{"compound": "monoclinic Sc2NiO5", "space_group": "No. 15", "method": "r²SCAN+U", "formation energy from the elements [eV atom⁻¹]": -2.64}
{"compound": "monoclinic GaSn2O6B", "space_group": "No. 7", "method": "r²SCAN+rVV10", "formation energy from the elements [eV atom⁻¹]": -2.01}
{"compound": "orthorhombic SnNi9", "space_group": "No. 65", "method": "DFT-r2SCAN", "mass per unit volume [g/cm3]": 9.46, "energy above the lowest-energy combination of other phases [meV atom⁻¹]": 38, "cohesive energy [eV atom⁻¹]": 4.53, "D(E_F) [per eV per atom]": 1.02}
{"compound": "hexagonal Ti7Si3", "space_group": "No. 186", "method": "DFT-r2SCAN", "remark": "the magnetic order is undecided", "net magnetization [Bohr magnetons per atom]": 0.10}
{"compound": "orthorhombic V3BO", "space_group": "No. 63", "system": "(001) face", "method": "DFT-r2SCAN", "surface energy γ [J/m2]": 2.76}
{"compound": "Ga2V3S6", "space_group": "R32", "system": "double counting: fixed, bands: pbesol, kelvin: 600", "method": "PBEsol+DMFT at 600 K with a fixed double counting, paramagnetic", "energy gap from paramagnetic DMFT [eV]": 0.0, "mass renormalisation factor within DMFT": 1.33, "electronic specific heat coefficient γ per formula unit from dynamical mean-field theory [mJ/(mol K²)]": 12.7, "largest PM-state long-lived site magnetic moment along one axis calculated with DMFT [μ_B]": 0.25, "highest DMFT-calculated instantaneous local moment along the quantization axis [μ_B]": 1.84}
{"compound": "SrCuIn5", "space_group": "I-4m2", "method": "DFT-r2SCAN", "volume [Å3/atom]": 25.7}
{"compound": "orthorhombic Zn3Cu2O4", "space_group": "No. 26", "method": "DFT-r2SCAN", "net magnetization [Bohr magnetons per atom]": 0.00}
{"compound": "tetragonal Cu5Co3", "space_group": "No. 129", "method": "DFT-r2SCAN", "remark": "the magnetic order is undecided", "highest magnetic moment on any atom [μ_B]": 1.95, "saturation magnetization [T]": 0.71, "absolute DOS spin polarization at E_F [%]": 40, "energetic preference for ferromagnetism over the lowest-lying alternative ordering [meV per magnetic atom]": 0.0}
{"compound": "cubic PdMn3", "space_group": "No. 223", "system": "(110) face", "method": "DFT-r2SCAN", "surface energy γ [J/m2]": 1.63}
{"compound": "NbTeF2", "space_group": "Immm", "method": "r²SCAN+rVV10", "formation energy from the elements [eV atom⁻¹]": -2.18}
{"compound": "Sn3Si3Bi", "space_group": "P1", "method": "DFT-r2SCAN", "mass per unit volume [g/cm3]": 5.14, "energy above the lowest-energy combination of other phases [meV atom⁻¹]": 57, "cohesive energy [eV atom⁻¹]": 3.67, "D(E_F) [per eV per atom]": 0.00}
{"compound": "CrIr2Ag", "space_group": "P4/mmm", "method": "DFT-r2SCAN", "mass per unit volume [g/cm3]": 15.54, "energy above the lowest-energy combination of other phases [meV atom⁻¹]": 48, "cohesive energy [eV atom⁻¹]": 5.29, "D(E_F) [per eV per atom]": 0.72}
{"compound": "orthorhombic gallium iron oxide", "measured": "bulk modulus = 226 GPa (Pc2_1n)", "method": "r²SCAN+U", "bulk modulus B_0 [GPa]": 193}
{"compound": "Mn4RuOsZn2C", "space_group": "Pmmm", "method": "DFT-r2SCAN", "volume [Å3/atom]": 12.8}
{"compound": "Os2Si", "space_group": "Pnma", "method": "DFT-r2SCAN", "volume [Å3/atom]": 13.3}
{"compound": "Cu4Fe2O5", "space_group": "C2", "method": "r²SCAN+U", "net magnetization [Bohr magnetons per atom]": 0.00}
{"compound": "In2B", "space_group": "C2", "method": "DFT-r2SCAN", "volume [Å3/atom]": 21.7}
{"compound": "Bi2Sb2Se3", "space_group": "R-3m", "method": "HSE06 with spin-orbit coupling", "HSE06+SOC band gap [eV]": 0.11, "E_inv (HSE06, negative for inverted bands) [eV]": -1.32}
{"compound": "TiO(NO3)2", "space_group": "Cmc21", "method": "r²SCAN+rVV10", "formation energy from the elements [eV atom⁻¹]": -1.13}
{"compound": "tetragonal Mn4YC4", "space_group": "No. 87", "method": "DFT-r2SCAN", "elastic shear modulus [GPa]": 88, "Young's modulus E [GPa]": 223}
{"compound": "trigonal NbSc4B4O3", "space_group": "No. 164", "method": "DFT-r2SCAN", "volume [Å3/atom]": 10.3}
{"compound": "monoclinic ScCsS2", "space_group": "No. 15", "system": "(010) face", "method": "DFT-r2SCAN", "IP [eV]": 5.11}
{"compound": "tetragonal TiCa2F6", "space_group": "No. 139", "method": "r²SCAN+U", "volume [Å3/atom]": 12.7}